[hybrid DFT (HSE06)] As dangling bond backed by one each of Al, Ga and In, with an Cl atom added, near the interface of Al2O3 on As-terminated In0.5Ga0.5As(001), distance from interface 1 1.1 Å, within In0.5Ga0.5As, upper (001) face ending in As and adjoining Al2O3 (remark: one site in one model; shallow levels aren't counted; a lower structure may be missing; the passivant doesn't stay bonded at the defect; the defect moves or rebonds away from this site): equilibrium defect charge state across the full band gap of In0.5Ga0.5As = 0.00 e
[DFT (r2SCAN)] H interstitial near the interface of fully strained In0.5Ga0.5As on InP(001), 1.1 Å into the InP layer from interface 1, coordination 1 P (q = +1) and 2 In (q = -1) (remark: one site in one model; shallow levels aren't counted; its depth differs with its charge): equilibrium defect charge state across the full band gap of In0.5Ga0.5As = 1 e
[hybrid DFT (HSE06)] As vacancy in the interfacial region of pseudomorphic In0.5Al0.5As on In0.5Ga0.5As(001), d_int = 9.5 Å in In0.5Ga0.5As (interface #2), 1NN shell: 2 Ga, 2 In (remark: one site in one model; shallow levels aren't counted): equilibrium defect charge state across the full band gap of In0.5Ga0.5As = 1 e